Calculated properties

crystal; symmetry; method; wavelength of the reflectance dip [nm]; reflectance at the local minimum of the reflection spectrum [%]
HoCuSi; P6_3/mmc; DFT-r2SCAN; 390; 31
Sc2PdCu; Fm-3m; DFT-r2SCAN; 480; 23